Calculated properties

PBEsol run on one adsorbed iron atom at a step with a triangular microfacet (B type) on the (111) surface of silver (remark: the same calculation in r2SCAN+rVV10 missed its lab check on barriers) finished: terrace hopping barrier, upper terrace = 0.066 eV, migration barrier along the step bottom, by hopping = 0.406 eV, activation energy for hopping down over the step edge, starting at the upper edge = 0.570 eV, ESB for a descending hop (descent transition state relative to terrace transition state) = 0.517 eV, step-descent barrier by exchange, from the upper step edge = 0.082 eV, ES barrier for descent by exchange, E_saddle(step) − E_saddle(terrace) = 0.028 eV
PBEsol run on one adsorbed nickel atom at a step with a triangular microfacet (B type) on the (0001) surface of zirconium (remark: the same calculation in r2SCAN+rVV10 missed its lab check on barriers; the adatom is metastable, as it's lower once it enters or rearranges the surface) finished: terrace hopping barrier, upper terrace = 0.191 eV, migration barrier along the step bottom, by hopping = 0.078 eV, activation energy for hopping down over the step edge, starting at the upper edge = 1.350 eV, ESB for a descending hop (descent transition state relative to terrace transition state) = 1.163 eV, step-descent barrier by exchange, from the upper step edge = 0.241 eV, ES barrier for descent by exchange, E_saddle(step) − E_saddle(terrace) = 0.054 eV
r2SCAN+rVV10 run on a single Rh adatom at an A step (with a square microfacet) of Re(0001) (remark: this method missed its lab check on barriers) finished: terrace hopping barrier, upper terrace = 0.553 eV, migration barrier along the step bottom, by hopping = 1.148 eV, activation energy for hopping down over the step edge, starting at the upper edge = 0.887 eV, ESB for a descending hop (descent transition state relative to terrace transition state) = 0.145 eV, step-descent barrier by exchange, from the upper step edge = 0.782 eV, ES barrier for descent by exchange, E_saddle(step) − E_saddle(terrace) = 0.040 eV
r2SCAN+rVV10 run on one adsorbed magnesium atom at a step with a triangular microfacet (B type) on the (111) surface of rhodium (remark: this method missed its lab check on barriers; the slab's magnetism may be an artefact) finished: terrace hopping barrier, upper terrace = 0.093 eV, migration barrier along the step bottom, by hopping = 0.243 eV, activation energy for hopping down over the step edge, starting at the upper edge = 0.620 eV, ESB for a descending hop (descent transition state relative to terrace transition state) = 0.610 eV, step-descent barrier by exchange, from the upper step edge = 0.672 eV, ES barrier for descent by exchange, E_saddle(step) − E_saddle(terrace) = 0.662 eV
r2SCAN+rVV10 run on Sb adatom at a close-packed Pt(100) step (remark: this method missed its lab check on barriers; the program warned about an electronic state) finished: terrace hopping barrier, upper terrace = 1.210 eV, migration barrier along the step bottom, by hopping = 0.659 eV, activation energy for hopping down over the step edge, starting at the upper edge = 1.268 eV, ESB for a descending hop (descent transition state relative to terrace transition state) = 0.186 eV, step-descent barrier by exchange, from the upper step edge = 1.377 eV, ES barrier for descent by exchange, E_saddle(step) − E_saddle(terrace) = 0.296 eV
r2SCAN+rVV10 run on Au adatom at a close-packed Ir(100) step (remark: this method missed its lab check on barriers) finished: terrace hopping barrier, upper terrace = 0.594 eV, migration barrier along the step bottom, by hopping = 0.416 eV, activation energy for hopping down over the step edge, starting at the upper edge = 0.725 eV, ESB for a descending hop (descent transition state relative to terrace transition state) = 0.089 eV
r2SCAN+rVV10 run on a single Ag adatom at a B step (with a triangular microfacet) of Au(111) (remark: this method missed its lab check on barriers) finished: terrace hopping barrier, upper terrace = 0.078 eV, migration barrier along the step bottom, by hopping = 0.280 eV, activation energy for hopping down over the step edge, starting at the upper edge = 0.329 eV, ESB for a descending hop (descent transition state relative to terrace transition state) = 0.215 eV, step-descent barrier by exchange, from the upper step edge = 0.306 eV, ES barrier for descent by exchange, E_saddle(step) − E_saddle(terrace) = 0.192 eV